Calculated properties

r2SCAN+rVV10 gives tetragonal AgPoI (space group P4/nmm) a calculated energy gap of 0.00 eV.

DFT (r2SCAN) predicts that cubic PaGe (space group Fm3̄m) has a calculated energy gap of 0.00 eV.

hybrid DFT (HSE06) gives elpasolite Cs₂NaLuBr₆ (space group Fm3̄m) a calculated energy gap of 5.65 eV.

hybrid DFT (HSE06) predicts that monoclinic V₂MoO₈ (space group Cm) has a calculated energy gap of 2.35 eV.

DFT (r2SCAN) gives Cs2Nb3ReO12 (space group Cm) (no spin) a calculated energy gap of 2.47 eV.

DFT (PBEsol) predicts that cubic Li₁₁Sn₄ (space group Pm3̄m) has a calculated energy gap of 0.00 eV.

DFT (r2SCAN) predicts that trigonal NaZr₂S₃ (space group P3̄m1) has a calculated energy gap of 0.00 eV.

hybrid DFT (HSE06) predicts that monoclinic Cs₄PbSF₄ (space group Cm) has a calculated energy gap of 1.86 eV.

hybrid DFT (HSE06) gives ZnGeP2O7 (space group P3) a calculated energy gap of 5.91 eV.

hybrid DFT (HSE06) predicts that BiMoSbO6 (space group Pca21) has a calculated energy gap of 2.78 eV.

hybrid DFT (HSE06) gives tetragonal CsGaF₄ (space group P4/mmm) a calculated energy gap of 7.83 eV.

hybrid DFT (HSE06) gives Rb2BaO2 (space group P-3m1) a calculated energy gap of 1.22 eV.

hybrid DFT (HSE06) predicts that NaAgH2S2 (space group P3m1) has a calculated energy gap of 2.13 eV.

hybrid DFT (HSE06) predicts that monoclinic KSeO₂Cl (space group P2₁/m) has a calculated energy gap of 2.85 eV.

hybrid DFT (HSE06) predicts that sphalerite (zinc sulfide) has a calculated energy gap of 3.28 eV. In the lab, it shows a band gap of 3.6 eV (sphalerite, at Γ).

hybrid DFT (HSE06) predicts that W2MoSe4S2 (space group P3m1) has a calculated energy gap of 1.13 eV.

DFT (r2SCAN) predicts that cubic Na₂BaPb (space group F4̄3m) has a calculated energy gap of 0.00 eV.

DD-r2SCANH with spin-orbit coupling gives ThNI (space group P4/nmm) a calculated energy gap of 3.97 eV.

r2SCAN+rVV10 gives tetragonal thallium chloride (space group I4₁/amd) a calculated energy gap of 2.62 eV. In the lab, TlCl (Pm-3m) shows a band gap of 3.22 eV (indirect).

HSE06+D3 gives orthorhombic Ga(NH₂)F₂ (space group Imm2) a calculated energy gap of 6.47 eV.

DFT (r2SCAN) predicts that Ti2CH (space group R-3m) has a calculated energy gap of 0.00 eV.

DD-r2SCANH with spin-orbit coupling gives tetragonal Rb₂MgBr₄ (space group I4/mmm) a calculated energy gap of 6.83 eV.

hybrid DFT (HSE06) predicts that triclinic Li₃Ge₄Br₁₁ (space group P1̄) has a calculated energy gap of 2.94 eV.

r2SCAN+rVV10 gives tetragonal Ba₂CuN₂ (space group I4/mmm) a calculated energy gap of 0.00 eV.

HSE06+D3 predicts that orthorhombic NaLiTe (space group Pnma) has a calculated energy gap of 3.44 eV.

G0W0 with spin-orbit coupling gives tetragonal Ca₃Zn₂As₂H₄ (space group I4/mmm) a calculated energy gap of 1.71 eV.

hybrid DFT (HSE06) gives CdSb2S3Br2 (space group C2/m) a calculated energy gap of 2.14 eV.

hybrid DFT (HSE06) gives rhombohedral Hg₃O₂(NO₃)₂ (space group R3̄m) a calculated energy gap of 2.65 eV.

r2SCAN+rVV10 gives Zr2PSe2 (space group R-3m) a calculated energy gap of 0.00 eV.

hybrid DFT (HSE06) predicts that KSbTe2 (space group P63/mmc) has a calculated energy gap of 1.09 eV.

hybrid DFT (HSE06) gives cubic LiTl₂YCl₆ (space group Fm3̄m) a calculated energy gap of 5.33 eV.

DD-r2SCANH with spin-orbit coupling predicts that zircon-type bismuth vanadate has a calculated energy gap of 3.95 eV.